Simulation summary

- the reaction HCO* → CH* + O* on Mo(110) precovered with 10.7 O per nm², 1.12 nm² cell: harmonic transition-state theory on r²SCAN+rVV10//rev-vdW-DF2 (remark: the same calculation in rev-vdW-DF2 missed its lab check on clean surfaces' barriers; the layer has a lower arrangement that the search missed) log10(k_f/s⁻¹) at 200 °C 6.3, log10(k_f/s⁻¹) at 300 °C 7.4, log10(k_f/s⁻¹) at 400 °C 8.2, log₁₀(k_−1/s⁻¹), reverse step, per site with θ = 1 for each reacting adsorbate, T = 300 °C -5.1